Calculated properties

Cu in Fm-3m, Ni-O pair (Ni on Cu's site and interstitial O), 108-site supercell, 4.03 Å apart, sharing 1 host neighbour, O beside 6 Cu by DFT-r2SCAN (remark: not checked against measurements) -> binding energy Eb (positive values indicate an attractive interaction) -0.008 eV